First-principles data

DFT-PBEsol gives ordered AuAl0.5Ga0.5Se2 in I-4 a reflectance at 589 nm of 33.68 %, a refractive index at 589 nm of 3.086, an extinction coefficient at 589 nm of 1.385, a refractive index at 193 nm of 2.143 and an extinction coefficient at 193 nm of 1.836.